formula  symmetry  case  method  remark  result  experimental value
M'-type LuTaO4  -  (010) biaxial strain, ε = -1.5%  HSE06+BSE  doubtful  binding energy of the first direct exciton 1.078 eV; lowest dipole-allowed exciton energy 5.245 eV; threshold energy for strong absorption (10 per micrometer) 5.298 eV; power reflection coefficient at 589 nm 14.16 %; 589 nm refractive index 2.207  -
HI  Pnma  -  HSE06+BSE  -  binding energy of the first direct exciton 1.455 eV; lowest dipole-allowed exciton energy 3.727 eV; 589 nm refractive index with excitonic contributions included 1.965  -
LiAgC2  P-6m2  (0001) biaxial strain, ε = -3%  HSE06+BSE  -  binding energy of the first direct exciton 0.393 eV; lowest dipole-allowed exciton energy 2.781 eV; 589 nm refractive index with excitonic contributions included 2.565  -
KLiWO4  I-4  -  G0W0+BSE  -  binding energy of the first direct exciton 3.515 eV; lowest dipole-allowed exciton energy 4.502 eV; 589 nm refractive index with excitonic contributions included 1.595  -
alpha-cristobalite GeO2  P41212  -  G0W0+BSE  -  binding energy of the first direct exciton 0.965 eV; 589 nm refractive index with excitonic contributions included 1.659  GeO2 (quartz, P3121): refractive index = 1.735
CaSc2O4  Fd-3m  -  HSE06+BSE  -  binding energy of the first direct exciton 0.691 eV; lowest dipole-allowed exciton energy 5.166 eV; 589 nm refractive index with excitonic contributions included 2.033  -
SeO2  Pmc21  at 2 GPa  HSE06+BSE  -  binding energy of the first direct exciton 1.091 eV; lowest dipole-allowed exciton energy 4.488 eV; 589 nm refractive index with excitonic contributions included 2.170  SeO2 (P42/mbc) at ambient pressure: refractive index = 1.76 (at 589 nm)
SiH3Cl  Cmc21  -  HSE06+BSE  -  binding energy of the first direct exciton 1.912 eV; lowest dipole-allowed exciton energy 5.076 eV; 589 nm refractive index with excitonic contributions included 1.702  -